DFT results

- tetragonal Ti2Nb2CN3 (P4mm), (110) surface plane, 8.7 Å thin film: r2SCAN+rVV10 density of states N(E) averaged over approximately EF ± 0.2 eV 0.407 states/eV per atom
- cubic CuZnBi (F-43m): DFT (PBEsol) density of states N(E) averaged over approximately EF ± 0.2 eV 0.330 states/eV per atom, mean Fermi speed 10.46 10⁵ m/s
- half-Heusler YbPtSb, (110) surface plane, 6.9 Å thin film: SOGGA density of states N(E) averaged over approximately EF ± 0.2 eV 0.692 states/eV per atom
- rhombohedral MgAu4Zn2Al (R-3m): DFT (PBEsol) density of states N(E) averaged over approximately EF ± 0.2 eV 0.251 states/eV per atom
- trigonal Zr6CN2 (P-31m): DFT (PBEsol) density of states N(E) averaged over approximately EF ± 0.2 eV 1.010 states/eV per atom
- hexagonal TaW3N4 (P-6m2): r2SCAN+SOC density of states N(E) averaged over approximately EF ± 0.2 eV 0.442 states/eV per atom
- rhombohedral V2Mn3CoSi2 (R3m), (11-20) surface plane, 7.9 Å thin film: DFT (PBEsol) (remark: doubtful) density of states N(E) averaged over approximately EF ± 0.2 eV 0.784 states/eV per atom, spin polarization P close to the Fermi level -29.98 %, maximum spin magnetic moment on a single atom 1.784 μ_B
- tetragonal Ti4NbN4 (I4/m), (100) surface plane, 6.7 Å thin film: hybrid DFT (HSE06) density of states N(E) averaged over approximately EF ± 0.2 eV 0.401 states/eV per atom
- Mg5Sn2 (Ibam), (110) surface, 13.1 Å film: hybrid DFT (HSE06) density of states N(E) averaged over approximately EF ± 0.2 eV 0.280 states/eV per atom
- monoclinic AuSn3Sb (P21/c), (001) surface plane, 5.9 Å thin film: r2SCAN+rVV10 (remark: doubtful) density of states N(E) averaged over approximately EF ± 0.2 eV 0.493 states/eV per atom
- hexagonal Cr4AuGeC2 (P-6m2), (11-20) surface plane, 4.3 Å thin film: DFT (PBEsol) density of states N(E) averaged over approximately EF ± 0.2 eV 0.895 states/eV per atom, spin polarization P close to the Fermi level -1.36 %, maximum spin magnetic moment on a single atom 0.850 μ_B
- tetragonal Mg5Y (P4/mmm), (101) surface plane, 16.7 Å thin film: hybrid DFT (HSE06) (remark: doubtful) density of states N(E) averaged over approximately EF ± 0.2 eV 0.550 states/eV per atom
- orthorhombic Zr2Ru3PdSi3 (Amm2), (010) surface plane, 5.4 Å thin film: HSE12s density of states N(E) averaged over approximately EF ± 0.2 eV 0.644 states/eV per atom
- trigonal Rh5Co (P-3m1), (10-10) surface plane, 9.2 Å thin film: DFT (PBEsol) density of states N(E) averaged over approximately EF ± 0.2 eV 1.542 states/eV per atom, spin polarization P close to the Fermi level -7.88 %, maximum spin magnetic moment on a single atom 1.789 μ_B
- Ti3In (Pmmn), (100) surface, 11.8 Å film: hybrid DFT (HSE06) density of states N(E) averaged over approximately EF ± 0.2 eV 0.547 states/eV per atom
- ScInAl, (11-20) film, about 14 Å thick, with Ga for the outermost Al: DFT (r2SCAN) density of states N(E) averaged over approximately EF ± 0.2 eV 0.457 states/eV per atom